First-principles data

HSE06 gives a Si dangling bond (backed by three N) with the Si replaced by P, near the interface of Si3N4 on the polar faces of GaN (Si3N4/GaN interface #2 (N-polar, (000-1)), 5.1 Å on the amorphous Si3N4 side) (remark: one site in one model; this method missed its lab check) an A_iso(P-31) at the site of maximum spin density, q = +1 of 1639.3 MHz.